Simulation summary

Q: What does r2SCAN+rVV10 give for Al$_3$Mn (I4/mmm, no. 139)?
A: The modulus of rigidity is 75 GPa and the Young's modulus (Y) is 174 GPa.